hexagonal Li9Sn4 [P63/mmc] ((0001)-plane biaxial strain: +0.8%) was studied in PBE, where its strain perpendicular to the (0001) plane equals -0.030 %. Within PET-OMAD-S (machine-learned potential), trigonal Hf3VC2N2 [P3m1] is found to have an elastic tensor component C44 of 49.45 GPa, a Poisson's ratio (Hill) of 0.306, a longitudinal sound speed in the polycrystalline material of 5.673 km/s, a polycrystalline shear wave velocity of 2.998 km/s and an elastic-constant Debye temperature TD of 443.9 K. monoclinic In4NPAs2 [Pm] (uniaxial strain ε = +1.2% along [010]) was studied in PBE, where its calculated energy band gap equals 0.00 eV. rhombohedral NaH6SO6F [R3] was studied in PBEsol, where its CBM effective mass equals 0.64 m_e. hexagonal ZrMoSi [P-62m] (using the ZrRuSi cell parameters) was studied in r²SCAN, where its average DOS within approximately ±0.2 eV of the Fermi level equals 0.964 states/eV per atom. rhombohedral CdZnO2 [R3m] (+3% strain along [0001], no Poisson relaxation) was studied in PBE, where its strain energy equals 7.406 meV per atom and its uniaxial stress (+ tensile, − compressive) equals 5.625 GPa. Within SevenNet-l3i5 (machine-learned potential), hexagonal GdZnPb [P63/mmc] (remark: doubtful: it relaxed to a cell whose proportions differ from the given one's by over 8%) is found to have an elastic tensor component C44 of 20.09 GPa, a Poisson's ratio (Hill) of 0.383, a longitudinal sound speed in the polycrystalline material of 2.705 km/s, a polycrystalline shear wave velocity of 1.178 km/s and an elastic-constant Debye temperature TD of 135.3 K. TiBiFe2O6 [R3] (+4.5% biaxial strain in the (0001) plane) was studied in PBE, where its net magnetization equals 0.00 Bohr magnetons per atom. Within PBEsol, La5LuO9 [P3m1] is found to have a mean atomic volume of 15.7 Å³ per atom. Within PBEsol, AlMoC [P31m] is found to have a calculated energy band gap of 0.00 eV. InGaO3 II was studied in PBEsol, where its lowest q = 0 optical phonon frequency ν_opt (minus sign if imaginary) equals 82.19 1/cm, its direction-averaged optical dielectric constant equals 4.545 and its polarization-averaged long-wavelength refractive index equals 2.132. SiC [P-6m2] was studied in PBEsol, where its average DOS within approximately ±0.2 eV of the Fermi level equals 0.288 states/eV per atom and its ⟨vF⟩ equals 10.85 10⁵ m/s. Within PBEsol, monoclinic Cs3Bi7Se12 [Cm] (uniaxial strain ε = +2% along [100]) is found to have a harmonic mean of the directional hole effective masses of 0.317 m_e, a strain energy of 1.288 meV per atom and a uniaxial stress (+ tensile, − compressive) of 0.628 GPa. Pt2Si [I4/mmm] (+3.6% biaxial strain in the (110) plane, other dimensions held) was studied in PBEsol, where its average DOS within approximately ±0.2 eV of the Fermi level equals 0.263 states/eV per atom, its ⟨vF⟩ equals 10.28 10⁵ m/s, its strain energy equals 59.86 meV per atom and its mean biaxial stress (tension positive) equals 15.87 GPa. Within PBEsol, rhombohedral MnPtNi2 [R-3m] (remark: not the ground state) is found to have a mean atomic volume of 12.3 Å³ per atom. Within GLLB-SC, Cd2SeTe [R3m] is found to have a calculated energy band gap of 0.82 eV.